Calculated properties

In experiments on Al0.5In0.5N (alloy, wurtzite, P63mc), the optical gap is 2.56 eV (film, sputtered on sapphire, degenerate n-type 10^20-10^21 cm-3, Burstein-Moss shifted). InAlN2 (Pmn21) was studied in hybrid DFT (HSE06), where its calculated min. direct gap equals 2.197 eV.
Within hybrid DFT (HSE06), Sn2CdMgP2As2 (P1) (uniaxially strained by +3% along [100], zero transverse strain) is found to have a calculated min. direct gap of 1.023 eV, a strain-induced change in total energy of 6.190 meV per atom and an axial stress under uniaxial loading (tensile positive) of 2.464 GPa.
NaScSSe (R3m) (keeping the ScAgSSe lattice) was studied in DD-r²SCANH, where its calculated min. direct gap equals 3.714 eV.
Li2AgCl3 (Immm) was studied in r²SCAN0, where its calculated min. direct gap equals 5.669 eV.
yttrium sesquiselenide (C2/m) (-3% equibiaxial strain in (001)) was studied in SCAN0, where its calculated min. direct gap equals 3.556 eV.
Within DFT (r2SCAN), LiLaCaS3 (C2/m) (keeping the CaYLiS3 lattice) is found to have a calculated min. direct gap of 1.964 eV.
Within GW (G₀W₀@PBEsol), CaSrLi2Sb2 (P-3m1) is found to have a calculated min. direct gap of 1.987 eV.
Within HISS+SOC, GaIn3As3Sb (Pm) (-0.75% axial strain in the [001] direction) is found to have a calculated min. direct gap of 0.244 eV, a strain-induced change in total energy of 0.543 meV per atom and an axial stress under uniaxial loading (tensile positive) of -0.890 GPa.